Simulation summary

Within GGA-PBEsol, a Mo_Al center (13-fold site) in Fe3Al2Si3 (P-1) (1/8 substitution) (remark: doubtful) is found to have a cell spin magnetic moment of 0.920 Bohr magnetons and a max. atomic spin moment ms of 0.246 Bohr magnetons.
A Gd_La center in LaPdSi (I41md) (with 10% gadolinium) was studied in HSE, where its DOS within ~0.4 eV of EF equals 0.480 states/eV per atom, its spin polarization near EF equals 0.71 %, its cell spin magnetic moment equals 7.147 Bohr magnetons and its max. atomic spin moment ms equals 7.141 Bohr magnetons.
A sheet of HfSnS2Te2 (P2/m) (1 layer) was studied in HSE06+D3(BJ) (remark: doubtful: it includes the strain energy of another functional's geometry), where its heat of formation equals -0.6 eV atom⁻¹.
Rb2In2As2O (C2/m) was studied in BEEF-vdW, where its electron effective mass m* equals 0.15 m0.
a (101)-oriented Ti2Ge surface (P4/nmm) (9.7 Å thin film) was studied in GGA-PBEsol, where its surface energy γ equals 2.5 J/m2.
CoS2Cl2 (C2/m) was studied in MACE-MPA-0 (machine-learned potential), where its heat of formation equals -0.4 eV atom⁻¹.
BaZnInGa2 (Imm2) was studied in GGA-PBEsol, where its mean atomic volume equals 23 Å³ per atom.
Within r2SCAN+SOC, LaYPt2 (Amm2) is found to have a DOS within ~0.2 eV of EF of 0.644 states/eV per atom and a Fermi velocity averaged over the Fermi surface of 4.598 10⁵ m/s.